First-principles data

r²SCAN predicts that neutral V_C in cubic TiC (C-rich conditions) has a formation energy E_f of 0.71 eV.
HSE06 predicts that Cd_Al in AlN has a net spin moment at charge +1 of 2 μB, a net spin moment at charge 0 of 1 μB and a net spin moment at charge -1 of 0 μB.
r²SCAN gives V2CP MAX phase (space group P63/mmc) a distance between the nearest vanadium and carbon atoms of 2.07 Å and a distance between the nearest vanadium and phosphorus atoms of 2.41 Å.
HSE06 gives Cl_S in BiS2 (space group C2/m) (4i site at (0.16, 0, 0.84)) a trap level Et − Ev (-1/+1) of 1.29 eV and a trap depth Ec − Et (-1/+1) of 0.40 eV.
r2SCAN with HSE06 band edges gives Sc_i in spinel Sc2MgSe4 an unpaired-electron count n_unp at a net charge of +3 of 0.00 and an unpaired-electron count n_unp at a net charge of +2 of 1.
r²SCAN gives the (10-14) facet of ZrYAs2 (space group R-3m) (ZrYAs2-terminated, with ZrYAs2 beneath) an azimuthally averaged tensile surface stress of 1.9 N/m.
HSE06 gives the (001) surface of NaCa2IO6 (space group P21/c) (ending in Ca over O, from the bulk band edges) an E_vac − E_CBM of 0.74 eV.
r²SCAN predicts that the (102) facet of AgBS2 (space group I-42d) (S-terminated, with Ag2B2S2 beneath) has an ESS − EV (filled surface states) of 0.18 eV, an energy separation of unfilled surface states below the conduction-band bottom of 0.67 eV and an azimuthally averaged tensile surface stress of 0.8 N/m.